Calculated properties

hydroxylated (0001) surface of α-Al$_{2}$O$_{3}$ with a bridging OH density of 15.3 nm⁻², surface O atom (bonded to 2 Al, and to Hf of the adsorbate; accepting an H bond from O; level with the adsorbate-free surface's top heavy atom) beside the adsorbed product of the step O-HfCl3* + H2O → O-HfCl2(OH)* + HCl (earlier: HfCl4 binds at O-H and loses Cl as HCl), coverage 0.73 per nm² / r²SCAN+rVV10 (remark: the product may have lower forms) / shortest bond length O-Al: 1.82 Å / longest bond length O-Al: 1.94 Å / bond length O-Hf (to the adsorbate): 1.98 Å / hydrogen-bond length from H to its acceptor (accepted from O): 2.20 Å